formula, space group, system, theory, remark, result
V2OH2F2, No. 15, -, r2SCAN+rVV10, -, V/N 11 Å³ per atom
SnW2MoS8, No. 25, -, HSEsol, -, DOS near E_F (about ±0.4 eV) 0.131 states/eV per atom
(100)-oriented Pt2AgZn2 surface, No. 127, film thickness 7.3 Å, PET-OMat-S (machine-learned potential), -, surface formation energy 1.4 J m-2
Nb3Mo2, No. 139, "neutral Mo-site vacancy, 25-atom supercell, Mo-rich conditions", rev-vdW-DF2, doubtful: it includes the strain energy of another functional's geometry, formation energy 3.1 eV
La2YLuO6, No. 14, -, DD-RSH-CAM, -, theoretical largest gap near E_F 7.727 eV; theoretical ε(lowest unoccupied) − ε(highest occupied) 7.727 eV
BaCaSb, P4/nmm, -, vdW-DF3-opt1, -, V/N 36 Å³ per atom
WSTe, -, "As dopant on a Te site in a sheet, 1 out of 12", r2SCAN+rVV10, "doubtful: the cells may be in different spin or electronic states, so their differences needn't come from the stated change", theoretical largest gap near E_F 1.268 eV; theoretical ε(lowest unoccupied) − ε(highest occupied) 0.000 eV
Li3Tl2Br5, No. 12, "neutral Li-site vacancy (4-fold site), 30-atom supercell, elemental reference states", PET-OMat-S (machine-learned potential), -, formation energy 3.1 eV
Hg2Zn3Se5, Cm, "neutral Zn-on-Hg antisite, 30-atom cell, from the pure elements", GGA-PBEsol, -, formation energy -0.9 eV
Al2SbBi, -, "(110) film, about 9 Å thick, with As for the outermost Bi", HSE, -, theoretical minimum vertical band gap 1.527 eV
(010)-oriented Sc2InAl2N5 surface, No. 44, film thickness 8.8 Å, optPBE-vdW, -, theoretical minimum vertical band gap 1.605 eV
(0001)-oriented PtNi2Cu3 surface, No. 166, film thickness 6.3 Å, r2SCAN+rVV10, doubtful, spin polarization ratio near the Fermi energy -47.69 %